DFT results

With transition-state theory on HSE06-D3(BJ)//r²SCAN+rVV10, we obtain for the reaction Ga(C2H5)3(g) → Ga(C2H5)2* + C2H5* (dissociative adsorption; Ga(C2H5)2 goes to the As atom and C2H5 to the Ga atom) at two bonded surface atoms (bare Ga and bare As) on adsorbate-free GaAs(111)A in its (2×2) phase (1.66 nm² cell) (remark: r2SCAN+rVV10 missed its lab check on barriers) a log10 of the rate coefficient in s⁻¹ for crossing the barrier out of the adsorbed state at 400 °C of 11.1, a log10 of the rate coefficient in s⁻¹ for crossing the barrier out of the adsorbed state at 550 °C of 11.3 and a log10 of the rate coefficient in s⁻¹ for crossing the barrier out of the adsorbed state at 700 °C of 11.4.
With transition-state theory on HSE06-D3(BJ)//r²SCAN+rVV10 with a ωB97M-V cluster correction, we obtain for the reaction N-GaEt2* + N2H4 → N-GaEt(NHNH2)* + C2H6 (co-reactant's ligand exchange; following N-H* + GaEt3 → N-GaEt2* + C2H6; the grafted Ga is bonded to one N and one NH2 of the surface) on (0001) face of β-Si₃N₄ bearing 6.0 NH₂ and 6.0 NH per 100 Å² (1.50 nm² cell) (remark: r2SCAN+rVV10 missed its lab check on barriers) a common logarithm of the rate coefficient in s⁻¹ for reaction from the adsorbed state at T = 100 °C of -10.5, a common logarithm of the rate coefficient in s⁻¹ for reaction from the adsorbed state at T = 200 °C of -5.5, a common logarithm of the rate coefficient in s⁻¹ for reaction from the adsorbed state at T = 300 °C of -2.2 and a common logarithm of the rate coefficient in s⁻¹ for reaction from the adsorbed state at T = 400 °C of 0.1.
Calculations on the etch step (*O)2SiF(OH) + HCl(g) → (*O)2SiClF + H2O(g) (HCl replacing OH) on a-SiO₂ surface, OH coverage 4.1 nm⁻² (at a site where one Si atom starts bonded to F at 1.59, O at 1.59, O at 1.61, O at 1.63 Å, 1.45 nm² cell) with transition-state theory on RPBE//r²SCAN+rVV10 (remark: r2SCAN+rVV10 missed its lab check on barriers; one patch of a glass that a learned potential made; one site of one small amorphous model; the reference surface relaxed to a lower form; the surface is metastable, as it has a lower form) yield a log10 of the unimolecular rate constant in s⁻¹ at 25 °C, adsorbed state to transition state of -6.8.
Calculations on the reaction O-H* + VOCl3 → O-VOCl2* + HCl (first ligand exchange) on α-phase Al₂O₃(0001) surface after hydroxylation, with an areal density of bridging OH of 15.3 nm⁻² (1.37 nm² cell) with transition-state theory on HSE06-D3(BJ)//r²SCAN+rVV10 (remark: r2SCAN+rVV10 missed its lab check on barriers; a higher saddle may lie on the way; the products lie above the transition state; the saddle covers only a later part of the step) yield a log₁₀ of the first-order rate constant for crossing the barrier from the start of the path, in s⁻¹, at 100 °C of 9.4, a log₁₀ of the first-order rate constant for crossing the barrier from the start of the path, in s⁻¹, at 200 °C of 10.2, a log₁₀ of the first-order rate constant for crossing the barrier from the start of the path, in s⁻¹, at 300 °C of 10.6 and a log₁₀ of the first-order rate constant for crossing the barrier from the start of the path, in s⁻¹, at 400 °C of 11.0.
With transition-state theory on r²SCAN+rVV10, we obtain for the reaction O-H* + InMe3 → O-InMe2* + CH4 (first ligand exchange) on GaN(0001), with OH on three in four of the top Ga atoms and H₂O on the rest (1.05 nm² cell) (remark: this method missed its lab check on barriers; other bonds change too; the polar slab has an unscreened field) a log10 of the rate coefficient in s⁻¹ for crossing the barrier out of the adsorbed state at 100 °C of 10.3, a log10 of the rate coefficient in s⁻¹ for crossing the barrier out of the adsorbed state at 200 °C of 10.8, a log10 of the rate coefficient in s⁻¹ for crossing the barrier out of the adsorbed state at 300 °C of 11.2 and a log10 of the rate coefficient in s⁻¹ for crossing the barrier out of the adsorbed state at 400 °C of 11.4.
Calculations on the etch step (*Ge)(*Si)GeCl2 + Cl(g) → (*Si)GeCl3 + *Ge• (Cl• breaking the Ge-Ge back bond; once the site has reacted with 1 Cl2) on Si₀.₅Ge₀.₅(100)-(2×1) surface, each dimer atom capped by one Cl (at a site where one Ge atom starts bonded to Cl at 2.18, Cl at 2.27, Si at 2.44, Ge at 2.53 Å, 1.22 nm² cell) with transition-state theory on RPBE//r²SCAN+rVV10 (remark: r2SCAN+rVV10 missed its lab check on barriers; includes the strain of a crowded layer; one random arrangement of the alloy; semilocal DFT tends to lower or remove radicals' barriers; the saddle may be that of another motion) yield a log10 of the unimolecular rate constant in s⁻¹ at 25 °C, adsorbed state to transition state of 6.7 and a log10 of the unimolecular rate constant in s⁻¹ at 250 °C, adsorbed state to transition state of 9.0.
With transition-state theory on rev-vdW-DF2//r²SCAN+rVV10, we obtain for the reaction O-H* + MgCp2 → O-Mg(C5H5)* + CpH (first ligand exchange) on Ge(100)-(2×1), with one OH and one H on each dimer, and every OH on the same side of the row (1.28 nm² cell) (remark: r2SCAN+rVV10 missed its lab check on barriers; a higher saddle may lie on the way) a log10 of the rate coefficient in s⁻¹ for crossing the barrier out of the adsorbed state at 100 °C of 8.2, a log10 of the rate coefficient in s⁻¹ for crossing the barrier out of the adsorbed state at 200 °C of 8.7, a log10 of the rate coefficient in s⁻¹ for crossing the barrier out of the adsorbed state at 300 °C of 9.1 and a log10 of the rate coefficient in s⁻¹ for crossing the barrier out of the adsorbed state at 400 °C of 9.4.
With transition-state theory on HSE06-D3(BJ)//r²SCAN+rVV10, we obtain for the ligand transfer O* + Hacac → O-H* + acac*, which hands acac to a top Sc atom (originally bonded to 5 O) on bare bixbyite Sc2O3(111) (1.67 nm² cell) (remark: not checked against measurements; a lower path may exist) a log10 of the unimolecular rate constant in s⁻¹ at 150 °C, adsorbed state to transition state of 12.0.
Calculations on the reaction O-H* + WCl5 → O-WCl4* + HCl (first ligand exchange) on hydroxylated monoclinic HfO2(-111), with 2.3 terminal OH and 2.3 bridging OH per nm² (1.31 nm² cell) with transition-state theory on rev-vdW-DF2//r²SCAN+rVV10 (remark: r2SCAN+rVV10 missed its lab check on barriers; a higher saddle may lie on the way; other bonds change too) yield a log10 of the rate coefficient in s⁻¹ for crossing the barrier out of the adsorbed state at 100 °C of -4.1, a log10 of the rate coefficient in s⁻¹ for crossing the barrier out of the adsorbed state at 200 °C of -0.4, a log10 of the rate coefficient in s⁻¹ for crossing the barrier out of the adsorbed state at 300 °C of 2.0 and a log10 of the rate coefficient in s⁻¹ for crossing the barrier out of the adsorbed state at 400 °C of 3.7.
With transition-state theory on RPBE//r²SCAN+rVV10, we obtain for the reaction MoCl5 → MoCl4* + Cl* (dissociative adsorption) on clean palladium (111) surface (1.05 nm² cell) (remark: r2SCAN+rVV10 missed its lab check on barriers; its electronic state is in doubt) a log10 of the rate coefficient in s⁻¹ for crossing the barrier out of the adsorbed state at 100 °C of 11.3, a log10 of the rate coefficient in s⁻¹ for crossing the barrier out of the adsorbed state at 200 °C of 11.6, a log10 of the rate coefficient in s⁻¹ for crossing the barrier out of the adsorbed state at 300 °C of 11.8 and a log10 of the rate coefficient in s⁻¹ for crossing the barrier out of the adsorbed state at 400 °C of 12.0.
With transition-state theory on rev-vdW-DF2//r²SCAN+rVV10, we obtain for the ligand transfer F* + Hhfac → hfac* + HF, which hands hfac to the added Zn atom (originally bonded to 5 F) on ZnF2(110) with one added ZnF2 unit (1.65 nm² cell) (remark: r2SCAN+rVV10 missed its lab check on barriers) a log10 of the unimolecular rate constant in s⁻¹ at 150 °C, adsorbed state to transition state of 6.9, a log10 of the unimolecular rate constant in s⁻¹ at 250 °C, adsorbed state to transition state of 8.0 and a log10 of the unimolecular rate constant in s⁻¹ at 350 °C, adsorbed state to transition state of 8.8.
With transition-state theory on rev-vdW-DF2//r²SCAN+rVV10, we obtain for the reaction O-Ta(NtBu)(NEt2)2* + H2O → O-Ta(NtBu)(NEt2)(OH)* + HNEt2 (co-reactant's ligand exchange; following O-H* + Ta(NtBu)(NEt2)3 → O-Ta(NtBu)(NEt2)2* + HNEt2; the grafted Ta is bonded to one O and one OH of the surface) on hydroxylated (0001) surface of hexagonal La₂O₃ with 10.0 OH groups per nm² (1.20 nm² cell) (remark: r2SCAN+rVV10 missed its lab check on barriers; the barrier may be largely the molecule's release from another site; the products lie above the transition state) a log10 of the rate coefficient in s⁻¹ for crossing the barrier out of the adsorbed state at 100 °C of 10.5, a log10 of the rate coefficient in s⁻¹ for crossing the barrier out of the adsorbed state at 200 °C of 11.0, a log10 of the rate coefficient in s⁻¹ for crossing the barrier out of the adsorbed state at 300 °C of 11.4 and a log10 of the rate coefficient in s⁻¹ for crossing the barrier out of the adsorbed state at 400 °C of 11.6.
Calculations on the etch step *NH + HCl(g) → Cl (on 2 W) + *NH-H (HCl splitting its H-Cl bond; once the site has reacted with 1 HCl) on bare tetragonal W2N(001), of the β-Mo2N type (1.46 nm² cell) with transition-state theory on RPBE//r²SCAN+rVV10 (remark: not checked against measurements; a barrierless path may exist; a higher saddle may lie on the way; a lower path may exist; its electronic state is in doubt; the reference surface relaxed to a lower form; the saddle covers only a later part of the step; the surface is metastable, as it has a lower form) yield a log10(k/s⁻¹) from the start of the reaction path at 25 °C of -12.9, a log10(k/s⁻¹) from the start of the reaction path at 250 °C of -1.7 and a log10(k/s⁻¹) from the start of the reaction path at 600 °C of 4.2.
Calculations on the etch step *AuF + *F → AuF2(g) (the Au is an adatom, and takes F from the terrace) on Au(111) with 0.9 F per nm² on its terrace (1.16 nm² cell) with transition-state theory on r²SCAN+rVV10 (remark: not checked against measurements; the products lie above the transition state) yield a lg(k/s⁻¹) for passage over the barrier at 25 °C of 7.6, a lg(k/s⁻¹) for passage over the barrier at 250 °C of 9.7 and a lg(k/s⁻¹) for passage over the barrier at 600 °C of 10.9.
Calculations on the reaction H* + H* → H2(g) (recombinative desorption) at the two atoms of one dimer (Si-H and Si-H) on H-terminated 2×1 surface of 3C-SiC(001) (1.52 nm² cell) with transition-state theory on HSE06-D3(BJ)//r²SCAN+rVV10 (remark: r2SCAN+rVV10 missed its lab check on barriers; a higher saddle may lie on the way; other bonds change too) yield a log10[k(1100 °C)/s⁻¹] of 0.9, a log10[k(1350 °C)/s⁻¹] of 2.9 and a log10[k(1600 °C)/s⁻¹] of 4.4.
With transition-state theory on rev-vdW-DF2//r²SCAN+rVV10, we obtain for the reaction O-H* + O-TiCl3* → (O)2TiCl2* + HCl (later ligand exchange; following O-H* + TiCl4 → O-TiCl3* + HCl; the grafted Ti is bonded to two O and one OH of the surface) on amorphous Ta2O5 with 4.7 OH per nm² (1.27 nm² cell) (remark: r2SCAN+rVV10 missed its lab check on barriers; may be largely strain; one patch of a glass that a learned potential made) a log10[k(100 °C)/s⁻¹] of 3.7, a log10[k(200 °C)/s⁻¹] of 5.5, a log10[k(300 °C)/s⁻¹] of 6.7 and a log10[k(400 °C)/s⁻¹] of 7.6.
With transition-state theory on HSE06-D3(BJ)//r²SCAN+rVV10 with a ωB97M-V cluster correction, we obtain for the reaction CH3* + H* → CH4(g) (recombinative desorption) at the two atoms of the upper terrace's last dimer (Si-CH3 and Si-H) on otherwise H-terminated Si(001)-(2×1) with rebonded SB steps (4.73 nm² cell) (remark: r2SCAN+rVV10 missed its lab check on barriers; a bare dimer is flat rather than buckled in some state) a log10[k(400 °C)/s⁻¹] of -9.5, a log10[k(600 °C)/s⁻¹] of -4.2, a log10[k(800 °C)/s⁻¹] of -0.9 and a log10[k(1000 °C)/s⁻¹] of 1.3.
Calculations on the reaction O-H* + SiH3(NiPr2) → O-SiH3* + HNiPr2 (first ligand exchange) on hydroxylated rutile SnO₂ (110) surface with terminal and bridging OH densities of 4.7 and 4.7 nm⁻² respectively (1.29 nm² cell) with transition-state theory on HSE06-D3(BJ)//r²SCAN+rVV10 (remark: r2SCAN+rVV10 missed its lab check on barriers; a higher saddle may lie on the way; a lower path may exist; other bonds change too; sensitive to the slab's thickness) yield a log10 of the rate coefficient in s⁻¹ for crossing the barrier out of the adsorbed state at 100 °C of 10.4, a log10 of the rate coefficient in s⁻¹ for crossing the barrier out of the adsorbed state at 200 °C of 10.8, a log10 of the rate coefficient in s⁻¹ for crossing the barrier out of the adsorbed state at 300 °C of 11.1 and a log10 of the rate coefficient in s⁻¹ for crossing the barrier out of the adsorbed state at 400 °C of 11.3.
With transition-state theory on HSE06-D3(BJ)//r²SCAN+rVV10, we obtain for the reaction C2H5* + H* → C2H6(g) (recombinative desorption) at two neighbouring top atoms (In-C2H5 and In-H) on otherwise H-covered InN(0001) (H on three top atoms in four, 1.30 nm² cell) (remark: r2SCAN+rVV10 missed its lab check on barriers) a log10[k(400 °C)/s⁻¹] of -0.6, a log10[k(550 °C)/s⁻¹] of 2.0 and a log10[k(700 °C)/s⁻¹] of 3.7.
With transition-state theory on r²SCAN+rVV10, we obtain for the reaction N-AlMe(OiPr)* + NH2 → N-Al(OiPr)(CH2)* + NH3 (hydrogen abstraction by a radical; following N-H* + AlMe2(OiPr) → N-AlMe(OiPr)* + CH4; the grafted Al is bonded to one N and one NH2 of the surface) on AlN (101̄0) facet with one Al–NH₂ bond per top Al and one N–H bond per top N (0.93 nm² cell) (remark: not checked against measurements) a common logarithm of the rate coefficient in s⁻¹ for reaction from the adsorbed state at T = 400 °C of 11.4.
With transition-state theory on HSE06-D3(BJ)//r²SCAN+rVV10, we obtain for the reaction WF5* → WF4* + F* (further dissociation; following WF6 → WF5* + F*; the grafted W is bonded to one O of the surface) on pristine wurtzite ZnO(101̄0) (1.34 nm² cell) (remark: not checked against measurements) a log10 k_int (k_int in s⁻¹, from an intermediate) at 100 °C of 7.0, a log10 k_int (k_int in s⁻¹, from an intermediate) at 200 °C of 8.4, a log10 k_int (k_int in s⁻¹, from an intermediate) at 300 °C of 9.3 and a log10 k_int (k_int in s⁻¹, from an intermediate) at 400 °C of 9.9.
With transition-state theory on HSE06-D3(BJ)//r²SCAN+rVV10, we obtain for the reaction H2O → OH* + H* (dissociative adsorption) on bare monoclinic WO₃(001) (1.08 nm² cell) (remark: r2SCAN+rVV10 missed its lab check on barriers) a log10 of the rate coefficient in s⁻¹ for crossing the barrier out of the adsorbed state at 400 °C of 3.9.
Calculations on the reaction SiH3* → SiH2* + H* (decomposition of an adsorbed fragment; the group's H moves to a surface P atom that is three or more bonds from its site, and its Si atom bonds to a surface In atom that is two bonds from its site) at two bonded surface atoms (In-SiH3 and P-H) on otherwise bare InP(110) (1.47 nm² cell) with transition-state theory on r²SCAN+rVV10 (remark: this method missed its lab check on barriers) yield a log10[k(400 °C)/s⁻¹] of 2.2, a log10[k(550 °C)/s⁻¹] of 4.1 and a log10[k(700 °C)/s⁻¹] of 5.3.
Calculations on the reaction S-H* + SiH3(NiPr2) → S-SiH3* + HNiPr2 (first ligand exchange) on zinc-blende ZnS(110) with 2/3 ML molecular H₂S and 1/3 ML dissociated H₂S (SH + H), ML counted per top Zn (1.22 nm² cell) with transition-state theory on r²SCAN+rVV10 (remark: this method missed its lab check on barriers; a barrierless path may exist; a lower path may exist; the products lie above the transition state; the reference surface relaxed to a lower form) yield a log10 of the rate coefficient in s⁻¹ for crossing the barrier out of the adsorbed state at 100 °C of 6.8, a log10 of the rate coefficient in s⁻¹ for crossing the barrier out of the adsorbed state at 200 °C of 7.9, a log10 of the rate coefficient in s⁻¹ for crossing the barrier out of the adsorbed state at 300 °C of 8.6 and a log10 of the rate coefficient in s⁻¹ for crossing the barrier out of the adsorbed state at 400 °C of 9.1.